First-principles data

According to r²SCAN, InSc₅Ge₂ (No. 140) has an ε_2 at 0.5 eV excluding the intraband (Drude) term of 57, an ε_2 at 0.75 eV excluding the intraband (Drude) term of 32, an ε_2 at 1 eV excluding the intraband (Drude) term of 39, an ε_2 at 1.25 eV excluding the intraband (Drude) term of 29, an ε_2 at 1.5 eV excluding the intraband (Drude) term of 20 and an ε_2 at 2 eV excluding the intraband (Drude) term of 12.
According to r2SCAN+rVV10, C₁₄H₁₂Cl₂N₂O (No. 2) has an effective mass of electrons at an angle of 20° to [11̄1] of 6.5 m₀, an electron effective mass at 17° from the normal to the ac plane of 8.2 m₀ and an effective mass of electrons at an angle of 10° to [101̄] of 10 m₀.
At the r²SCAN level, Ti₃U₂Si₄ (No. 14) shows a U 6d contribution to N(E_F) in states per eV per U atom of 0.46, a U 5f contribution to N(E_F) in states per eV per U atom of 1.52, a Ti 3d contribution to N(E_F) in states per eV per Ti atom of 0.87 and a Si 3p contribution to N(E_F) in states per eV per Si atom of 0.11.
At the r²SCAN level, Zn₄Rh₅Ni (No. 123) shows a Drude plasma energy ħΩ_p of 5.94 eV, a root mean square (RMS) electron velocity on the Fermi surface of 5.86 ×10⁵ m/s, a ρλ of 8.90 ×10⁻¹⁶ Ω m², a minimum unscreened plasma frequency of 4.80 eV, a ħω_p (max) of 6.44 eV and a resistivity × MFP along the best axis of 7.29 ×10⁻¹⁶ Ω m².